Q: What does r2SCAN on HSE06 geometries give for F_{i}–F_{i} in α-quartz silicon dioxide in P3_221 (charge -1, spin 1/2, about C1 symmetry, nucleus: O with 2 Si at 1.66 to 1.85 Å, with the most spin) (remark: this charge is never the stable one; HSE06, which gave the structure, may spread the hole too far; in a test radical the isotropic part was over 25% off the all-electron value)?
A: The isotropic part of the ¹⁷O hyperfine tensor is -77.3 MHz and the A_dip(¹⁷O) (A∥ = A_iso + 2A_dip) is -83.4 MHz.

Task: estimate the PBEsol on HSE06 geometries result for Cr on Ga's site in InGaZnO4 in P2/m (Ga and Zn ordered in rows, charge +2, spin 1/2, about Cs symmetry, nucleus: O with 1 Cr at 1.76 Å, 1 Ga at 2.02 Å and 1 Zn at 2.12 Å, 1.76 Å from the atom with the most spin, mean of 2 alike).
Answer: isotropic part of the ¹⁷O hyperfine tensor -1.77 MHz, A_dip(¹⁷O) (A∥ = A_iso + 2A_dip) -11.0 MHz, e²qQ/h for ¹⁷O 5.16 MHz and Voronoi spin population of the atom 0.045 electrons

Q: What does DD-PBE0 on HSE06 geometries give for Fe_{i} in alpha-aluminum oxide in R-3c (charge 0, spin 1, about S6 symmetry, nucleus: O with 4 Al at 1.86 to 1.98 Å, 4.65 Å from the atom with the most spin, mean of 6 alike)?
A: The isotropic part of the ¹⁷O hyperfine tensor is -0.79 MHz, the A_dip(¹⁷O) (A∥ = A_iso + 2A_dip) is -0.16 MHz, the e²qQ/h for ¹⁷O is 2.36 MHz and the Voronoi spin population of the atom is 0.001 electrons.

Task: estimate the PBEsol on HSE06 geometries result for Fe_{Hf} in monoclinic hafnia (charge 0, spin 2, about C1 symmetry, nucleus: O with 1 Fe at 1.82 Å and 2 Hf at 2.13 to 2.17 Å, 1.82 Å from the atom with the most spin) (remark: the ground state is unsure).
Answer: isotropic part of the ¹⁷O hyperfine tensor -4.21 MHz, A_dip(¹⁷O) (A∥ = A_iso + 2A_dip) 3.72 MHz, e²qQ/h for ¹⁷O -4.54 MHz and Voronoi spin population of the atom 0.152 electrons

Task: estimate the PBEsol on HSE06 geometries result for La_{Hf} in monoclinic HfZrO4 (HZO) in Pc (polar orthorhombic phase, Hf and Zr in alternate (001) planes, charge +2, spin 3/2, about C1 symmetry, nucleus: O with 2 Zr at 2.09 to 2.34 Å, 1 Hf at 2.20 Å and 1 O at 2.25 Å, 2.78 Å from the atom with the most spin) (remark: a lower, rearranged state exists; the defect's images may have set the spin's place).
Answer: isotropic part of the ¹⁷O hyperfine tensor -10.2 MHz, A_dip(¹⁷O) (A∥ = A_iso + 2A_dip) -22.5 MHz, e²qQ/h for ¹⁷O -6.63 MHz and Voronoi spin population of the atom 0.441 electrons

Task: estimate the PBEsol on HSE06 geometries result for v_{Ga}–Ge_{Ga} in β-gallium(III) oxide (charge -1, spin 1/2, on the Ga site with 4 O at a mean 1.84 Å and the Ga site with 4 O at a mean 1.84 Å, about Cs symmetry, nucleus: O with 3 Ga at 1.84 to 1.96 Å, 2.47 Å from the atom with the most spin) (remark: this charge is never the stable one).
Answer: isotropic part of the ¹⁷O hyperfine tensor -2.63 MHz, A_dip(¹⁷O) (A∥ = A_iso + 2A_dip) -10.7 MHz, e²qQ/h for ¹⁷O 5.41 MHz and Voronoi spin population of the atom 0.063 electrons

Task: estimate the DFT-HSE06 result for v_{Ti} in rutile titania in P4_2/mnm (charge -1, spin 1/2, about C1 symmetry, nucleus: O with 1 O at 1.30 Å and 1 Ti at 2.24 Å, part of the defect and with the most spin) (remark: this charge is never the stable one; the state is in doubt).
Answer: isotropic part of the ¹⁷O hyperfine tensor -50.5 MHz, A_dip(¹⁷O) (A∥ = A_iso + 2A_dip) -96.1 MHz, e²qQ/h for ¹⁷O 15.8 MHz, EFG asymmetry parameter η 0.78, Voronoi spin population of the atom 0.555 electrons and local s-channel spin population (PAW-sphere projection) 0.010 electrons

Q: What does DFT-HSE06 give for Mg on Zr's site in monoclinic ZrO2 in P21/c (charge -1, spin 1/2, about C1 symmetry, nucleus: O with 3 Zr at 2.03 to 2.18 Å, 2.87 Å from the atom with the most spin) (remark: this charge is never the stable one)?
A: The isotropic part of the ¹⁷O hyperfine tensor is -5.25 MHz, the A_dip(¹⁷O) (A∥ = A_iso + 2A_dip) is -5.43 MHz, the e²qQ/h for ¹⁷O is -0.97 MHz, the EFG asymmetry parameter η is 0.51, the Voronoi spin population of the atom is 0.030 electrons and the local s-channel spin population (PAW-sphere projection) is 0.001 electrons.

Q: What does DD-PBE0 on HSE06 geometries give for Sn on Zn's site next to a vacancy of Zn in wurtzite ZnO in P63mc (charge +2, spin 1, about Cs symmetry, nucleus: O with 4 Zn at 1.95 to 1.99 Å, 3.0 Å from the atom with the most spin, mean of 2 alike)?
A: The isotropic part of the ¹⁷O hyperfine tensor is -2.28 MHz, the A_dip(¹⁷O) (A∥ = A_iso + 2A_dip) is -3.44 MHz, the e²qQ/h for ¹⁷O is -0.64 MHz and the Voronoi spin population of the atom is 0.037 electrons.